Computed values

Formula & Space group & Method & Remark & Total magnetic moment per atom [μB per atom] \\
\hline
trigonal SmZr2N3 & P-3m1, #164 & r2SCAN & 4f moments left out & 0.00 \\
monoclinic ZrTc4Ge2 & C2/m, #12 & r2SCAN & - & 0.00 \\